First-principles data

With HSE06 (partly with r2SCAN force constants) + T-matrix, we obtain for a boron interstitial in zinc blende InP (F-43m) (charge +1) (remark: not checked against measurements; the defect's scattering is probably a little low; a charged defect's resonance can depend on the cell's size) a lowest resonant phonon-scattering frequency, sharp or broad, from the scattering phase shifts of 1.6 THz.
Calculations on Fe on B's site in cubic BAs (F-43m) (charge +1) with r2SCAN + T-matrix (remark: not checked against measurements) yield a lowest resonant phonon-scattering frequency, sharp or broad, from the scattering phase shifts of 3.8 THz.
Calculations on a niobium substitutional on silicon in 4H-SiC (4H polytype, quasi-cubic (k) Si site, charge +1) with HSE06 (partly with r2SCAN force constants) + T-matrix (remark: not checked against measurements; the defect's scattering is probably a little low; a charged defect's resonance can depend on the cell's size; from a small supercell, whose images affect the defect strongly) yield a lowest resonant phonon-scattering frequency, sharp or broad, from the scattering phase shifts of 4.6 THz.
Calculations on an iron substitutional on gallium in ZnInGaO4 (R3m) (ordered model, charge +1, 4 unpaired electrons) with PBEsol (partly with r2SCAN force constants) + T-matrix (remark: not checked against measurements; the defect's scattering is probably a little low; a charged defect's resonance can depend on the cell's size; leaves out scattering by the defect's spin or reorientation; the change in the bonds probably reaches beyond the atoms calculated; the real, disordered material conducts heat much less well) yield a lowest resonant phonon-scattering frequency, sharp or broad, from the scattering phase shifts of 4.9 THz.
Calculations on a molybdenum substitutional on hafnium in monoclinic HfO2 (P2_1/c) (charge +2) with PBEsol (partly with r2SCAN force constants) + T-matrix (remark: not checked against measurements; the defect's scattering is probably a little low; a charged defect's resonance can depend on the cell's size; the host's anharmonic force constants fit less well than usual) yield a lowest resonant phonon-scattering frequency, sharp or broad, from the scattering phase shifts of 6.2 THz.